Simulation summary

## Cu2 In1 Pt9 (P4/mmm, #123), neutral Pt-site vacancy (V$_{\mathrm{Pt}}$) (site 1 of 4), 24 atoms/cell
r²SCAN results
mean radial displacement of the defect's first coordination shell (positive outward): -0.020 Å
largest displacement of a host atom: 0.031 Å